Simulation summary

## Ag3SnF7 in Cm, at 8 GPa
GGA-PBEsol results
remark: doubtful
a: 7.522 Å
shortest bond length from Ag to its first coordination sphere: 2.316 Å
longest Ag bond length in the first coordination shell: 2.529 Å

## KB₂NbO₆ in R-3, rhombohedral
r2SCAN meta-GGA results
a: 5.072 Å
c-axis length: 16.87 Å
mass density: 3.308 g/cc
average nearest-neighbor distance: 1.575 Å